{"compound": "a-InGaZnO₄ obtained at a quenching rate of 3 K ps⁻¹", "system": "metal with a share of the trapped electrons at an O vacancy holding one H (charge -1; with two electrons trapped on metals)", "method": "LAK ΔSCF on r2SCAN geometries", "remark": "not checked against measurements; a learned potential made the glass; most sites may ionize in a larger cell; some sites include a lasting rearrangement of the glass; most sites are probably less stable than at charge +1", "1σ spread of the Ga 2p core-level binding-energy shift over 14 sites where that atom is Ga [eV]": 0.22}
{"compound": "amorphous In-Ga-Zn oxide (In:Ga:Zn = 1:3:6)", "system": "Zn atom (bonded to 4 O; 3.43 Å from the defect) at an O vacancy holding two H (charge +2; as one H on metal and a hydroxyl; the missing O was bonded to 1 Ga and 3 Zn; nearest metals Ga at 1.7 Å, Zn at 2.0 Å, Zn at 2.1 Å, Zn at 2.4 Å and Ga at 3.3 Å)", "method": "HSE06 on r2SCAN geometries", "remark": "such values missed their lab check; a learned potential made the glass; includes a lasting rearrangement of the glass", "⁶⁷Zn C_Q [MHz]": 18.8}
{"compound": "isolated system of one neutral strontium atom and one neutral zirconium atom", "system": "lowest electronic state found, spin-unrestricted", "method": "scalar-relativistic ωB97M-V", "remark": "unlike r2SCAN's", "net number of unpaired electrons at 1.2 Å": 4, "net number of unpaired electrons at 2 Å": 0.00, "net number of unpaired electrons at 2.2 Å": 0.00}
{"compound": "α-cristobalite SiO₂(101) with 4.9 single Si-OH groups per nm²", "system": "reaction O-H* + SiMe3Cl → O-SiMe3* + HCl (first ligand exchange), 1.63 nm² cell", "method": "RPBE//r2SCAN+rVV10", "remark": "r2SCAN+rVV10 missed its lab check on barriers", "Ea (relative to the adsorbed state) [eV]": 1.27, "apparent activation energy (TS relative to the separated reactants) [eV]": 1.38, "reverse reaction barrier relative to the adsorbed product state [eV]": 0.86, "overall activation energy, largest rise from any state to a later one, with desorption included [eV]": 1.38}
{"compound": "clean Mo(110)", "system": "Mg atom (bonded to 2 C, and to 4 Mo of the surface) of intact adsorbed MgCp2, coverage 0.89 per nm²", "method": "r2SCAN+rVV10", "remark": "partly dissociated, with a bond stretched by over 18%", "length of the Mg–C bond [Å]": 2.26, "d_min(Mg_ads–Mo_surf) [Å]": 2.80, "d_max(Mg–Mo) to the surface [Å]": 3.00, "vertical offset Δz from the highest non-H atom of the pre-adsorption surface [Å]": 2.2}
{"compound": "H-covered Si(001)-(2×1) with unrebonded SB step edges, apart from the reacting sites", "system": "reaction SiH3CH3(g) → SiH3* + CH3* (dissociative adsorption) at two neighbouring atoms of a step's edge (bare Si and bare Si), 4.73 nm² cell", "method": "r2SCAN+rVV10", "remark": "not checked against measurements", "reactant adsorption energy (negative if bound) [eV]": -0.27, "energy of reaction, from isolated reactants to product [eV]": -2.23}
{"compound": "a-Si₃N₄ with 4.3 NH₂/nm² and 4.3 NH/nm²", "system": "reaction N-H* + HfCp(NMe2)3 → N-Hf(C5H5)(NMe2)2* + HNMe2 (HfCp(NMe2)3 = (cyclopentadienyl)tris(dimethylamido)hafnium) at a full inhibitor layer of butylamine (bound by BuNH2 → C4H11N*; 1.7 per nm²), less one molecule per cell,, 1.16 nm² cell, gas at 10 Pa", "method": "transition-state theory on rev-vdW-DF2//r2SCAN+rVV10", "remark": "not checked against measurements; a spectator ligand has slipped on or left its metal; its edge-sharing tetrahedra may be unusually reactive; one patch of a glass that a learned potential made; the slab has a lower form; with estimated vibrations", "log₁₀ of the net reaction rate per surface site (s⁻¹) at 150 °C, side reactions ignored": -5.1, "log₁₀ of the net reaction rate per surface site (s⁻¹) at 250 °C, side reactions ignored": -5.1, "log₁₀ of the net reaction rate per surface site (s⁻¹) at 350 °C, side reactions ignored": -5.0}
{"compound": "vacant O site near the interface of the Hf₀.₅Zr₀.₅O₂/SiO₂ stack on the (001) face of Si", "system": "0.8 Å into the amorphous SiO2 from interface 3, the second interface of SiO2 with Hf0.5Zr0.5O2, at a site bonded to 1 Hf + 1 Si + 1 Zr, Fermi level at the VBM of Si, against O2 molecules", "method": "HISS", "remark": "one site in one model; the defect moves or rebonds away from this site; not converged with the cell's size; not checked against measurements", "ΔEf, charge state 0 [eV]": 5.60}
{"compound": "clean Ru(0001)", "system": "surface Ru atom (bonded to 9 Ru, and to C and Co of the adsorbate; level with the adsorbate-free surface's top heavy atom; one of 2 alike) beside reacted CoCp(CO)2 (split into C6H5CoO (on Ru) and CO (on Ru)), coverage 0.99 per nm²", "method": "RPBE ΔSCF on r2SCAN+rVV10 geometries", "remark": "its lab check passed, but had no case like this; other products may be lower", "EB(Ru 3d5/2) (EF = 0, calibrated to one experimental line) [eV]": 279.71, "Ru 3d5/2 binding energy shift relative to the substrate peak [eV]": -0.28}
{"compound": "polar o-phase (Pca21) Hf₀.₅Zr₀.₅O₂ (100) film with 5 layers of metal ions and vacuum on both sides", "system": "polar axis c, Hf and Zr in alternate planes, bare", "method": "r2SCAN+rVV10", "remark": "not checked against measurements", "mean bond length in cation plane 1 from the P+ surface [Å]": 2.050, "mean bond length in cation plane 2 from the P+ surface [Å]": 2.108, "mean bond length in cation plane 3 from the P+ surface [Å]": 2.120, "mean bond length in cation plane 4 from the P+ surface [Å]": 2.110, "mean bond length in cation plane 5 from the P+ surface [Å]": 2.048}
{"compound": "CH₃C(C)C(CH₂)CH₂ adsorbed on the Al-terminated RuAl(100) surface", "method": "rev-vdW-DF2", "shortest C-Al distance (adsorbate C, surface Al) [Å]": 1.97, "shortest C-Ru distance (adsorbate C, surface Ru) [Å]": 2.04, "max. C-C bond length (adsorbate) [Å]": 1.50}
{"compound": "aqueous-phase ligand exchange between [WOF₄(H₂O)] and HF yielding [WF₅(OH)] + H₂O", "method": "ωB97M-V/SMD//B3LYP-D4 with no outer waters", "remark": "not checked against measurements, and ωB97M-V/SMD's mean absolute error on binding constants is 8.1 log units", "log10 equilibrium constant (25 °C)": -9.4, "standard reaction Gibbs energy at 25 °C [kJ mol⁻¹]": 53.9}